| crystal | symmetry | theory | remark | result |
|---|---|---|---|---|
| Pb2Cd2SSe3 | Pm | DFT-PBEsol | - | harmonic average of the effective mass of holes over crystal directions 0.419 m_e; polycrystalline shear modulus in the Voigt-Reuss-Hill approximation 24.84 GPa; Young's modulus (Voigt–Reuss–Hill average) 65.93 GPa; Poisson's ratio νH in the Hill approximation 0.327; longitudinal wave velocity of the polycrystalline aggregate 3.548 km s⁻¹ |
| MgGeS3 | R-3 | DFT-PBEsol | - | harmonic average of the effective mass of holes over crystal directions 0.659 m_e; polycrystalline shear modulus in the Voigt-Reuss-Hill approximation 33.71 GPa; Young's modulus (Voigt–Reuss–Hill average) 88.20 GPa; elastic stiffness constant C11 135.7 GPa; elastic stiffness constant C12 63.71 GPa |
| Mg2BiSbO6 | R-3 | DFT (LDA) | doubtful | harmonic average of the effective mass of holes over crystal directions 1.301 m_e |
| Cd2Mg2SSe3 | P3m1 | r2SCAN+D3(BJ) | - | harmonic average of the effective mass of holes over crystal directions 0.471 m_e |
| YBi3S4Se2 | Pm | GLLB-SC | - | harmonic average of the effective mass of holes over crystal directions 0.582 m_e |
| CsGaSe2 | C2/c | DFT-HSE06 | - | harmonic average of the effective mass of holes over crystal directions 1.495 m_e |
| HgSnCl6 | R-3 | TM | - | harmonic average of the effective mass of holes over crystal directions 1.591 m_e |
| InGa2Al3P6 | P3m1 | DFT-r2SCAN | - | harmonic average of the effective mass of holes over crystal directions 0.394 m_e |
| ScZn3GaO6 | R3m | DFT-PBEsol | - | harmonic average of the effective mass of holes over crystal directions 1.040 m_e; polycrystalline shear modulus in the Voigt-Reuss-Hill approximation 54.88 GPa; Young's modulus (Voigt–Reuss–Hill average) 148.2 GPa; elastic stiffness constant C11 247.9 GPa; elastic stiffness constant C12 136.7 GPa |
| Mg2BeHgTe4 | P-42m | DFT (LDA) | - | harmonic average of the effective mass of holes over crystal directions 0.234 m_e |
| Sr3Mg2Cu2As4 | P-3m1 | TASK | - | harmonic average of the effective mass of holes over crystal directions 0.196 m_e |
| Sb4Se4BrCl3 | P3m1 | r2SCAN+D3(BJ) | - | harmonic average of the effective mass of holes over crystal directions 1.009 m_e; frequency of the highest optical mode at Γ in the computed cell 222.8 cm^-1; mixing enthalpy with respect to P3m1 SbSeCl and P3m1 SbSeBr 0.838 meV atom⁻¹ |
| CsLi2AsBr6 | R-3 | DFT (LDA) | - | harmonic average of the effective mass of holes over crystal directions 2.171 m_e |
| Zn2SiO4 (zinc orthosilicate) | I-42m | AM05+U | - | harmonic average of the effective mass of holes over crystal directions 2.130 m_e; polycrystalline shear modulus in the Voigt-Reuss-Hill approximation 42.73 GPa; Young's modulus (Voigt–Reuss–Hill average) 113.5 GPa; elastic stiffness constant C11 143.4 GPa; elastic stiffness constant C12 84.11 GPa |
| MgHgBeS3 | Imm2 | DFT (LDA) | - | harmonic average of the effective mass of holes over crystal directions 0.443 m_e |
| CsGaPH | P3m1 | DFT-r2SCAN | - | harmonic average of the effective mass of holes over crystal directions 0.670 m_e |